Calculated properties

With a mean-field microkinetic model on r2SCAN+rVV10//rev-vdW-DF2 (worse than guessing on published processes), we obtain for ruthenium deposition on the (10-11) face of Ru by thermal ALD cycles of Ru(acac)2(CO)$_{2}$/O$_{3}$/H$_{2}$ (doses: 10 Pa for 2 s then 100 Pa for 10 s then 100 Pa for 10 s, with 5 s purges, acac: acetylacetonate) (remark: this model missed its lab check; the precursor already loosens a ligand as it lands; the model has no sink for the precursor's carbon, so any that stays limits growth; saturation is unsure, as dense layers rebuild the surface) an ALD window lower temperature limit, 50–400 °C scan of 75 °C.
Calculations on solid Gd(hmds)(C10H9)2 (C10H9 has SMILES Cc1cc2cccc[c-]2c1) (4 formula units per primitive cell of the P21/c molecular crystal) with r2SCAN+rVV10//rev-vdW-DF2 (remark: the same calculation in rev-vdW-DF2 missed its lab check on differences between like compounds) yield a magnitude of the static lattice energy (vibrations neglected) of 151.9 kJ mol⁻¹ and a heat of sublimation at 298 K (approximated as static energy − 2RT) of 146.9 kJ mol⁻¹.
Calculations on a surface Hf atom (bonded to 6 O and H; 1.0 Å below the adsorbate-free surface's top heavy atom) beside reacted Si2H6 (split into H5Si2 (on Hf and O) and H (on Hf)) on clean monoclinic HfO$_{2}$(001) slab (coverage = 0.95/nm2) with r2SCAN ΔSCF on r2SCAN+rVV10 geometries (remark: its lab check passed, but had no case like this; the surface is metastable, as it has a lower form; other products may be lower; less sure for a transition metal in a compound) yield a ΔBE(Hf 4f7/2) vs. the substrate peak of -0.24 eV, an initial-state term of ΔE$_{B}$(Hf 4f7/2) relative to the substrate line of -0.30 eV and a screening component of the substrate-referenced hafnium 4f7/2 binding-energy shift of 0.06 eV.
Calculations on an O atom (bonded to 1 Ga and 3 Zn; 2.86 Å from the defect) at interstitial H (charge +1; as a hydroxyl; nearest metals Ga at 2.5 Å, Zn at 2.6 Å, Zn at 2.9 Å, Zn at 2.9 Å and Zn at 3.0 Å) in amorphous ternary oxide containing gallium and zinc in a mole ratio of 1 to 5 with HSE06 on r2SCAN geometries (remark: such values missed their lab check; a learned potential made the glass) yield an oxygen-17 quadrupolar coupling C_Q of 1.73 MHz.
Calculations on interstitial H in the Al(111) subsurface (areal hydrogen concentration 2.0 nm⁻², lowest-energy configuration with the atom 2.15–4.3 Å below the surface) with RPBE on rescaled rev-vdW-DF2 geometries yield a H solution energy relative to half a gas-phase H$_{2}$ molecule (negative if exothermic) of 0.76 eV.
Calculations on the reaction Al(CH3)2Cl* → Al(CH3)Cl* + CH3* on Al-terminated γ-TiAl(110) precovered with 17.5 F per nm² (1.37 nm² cell) with rev-vdW-DF2 (remark: this method missed its lab check on clean surfaces' barriers; the layer has a lower arrangement that the search missed; the barrier may be too high, as the path starts above the reactants' lowest state; the surface itself rearranges; the search may have missed a lower arrangement of the layer; may include a further rebuilding of the surface; DFT didn't follow the whole path; it binds differently on the clean surface) yield a coverage-induced shift of the transition-state energy from its clean-surface value, both relative to the gas phase of 1.11 eV.
With harmonic transition-state theory on rev-vdW-DF2, we obtain for AlH(CH$_{3}$)Cl* dissociation to Al(CH$_{3}$)Cl* + H* on the RuAl(110) surface exposing both Al and Ru (remark: this method missed its lab check on barriers) a decadic logarithm of the forward rate coefficient in s⁻¹ at 200 °C of 12.9, a decadic logarithm of the forward rate coefficient in s⁻¹ at 300 °C of 13.0, a decadic logarithm of the forward rate coefficient in s⁻¹ at 400 °C of 13.1, a log10 k$_{b}$ (s⁻¹ per site, unit coverages) at 300 °C of 13.1 and a log10 of the reaction probability per gas-surface collision at 300 °C of 0.0.
With rev-vdW-DF2, we obtain for the band of the Si-O stretch of OH bonded to Si (mixed with the Si-O stretch of O bonded to Ru and Si; the highest in wavenumber of 3 such; one mode per cell) at the reacting site after the step O-H* + O-Ru(C5H5)* → (O)2Ru* + CpH (earlier: RuCp2 binds at O-H and loses Cp as CpH) on amorphous SiO$_{2}$ with 4.1 OH/nm² (cell covering 1.5 square nanometres) (remark: one small patch, and a learned potential made the glass; the product may have lower forms) an avg. bond length (stretching bonds) of 1.618 Å.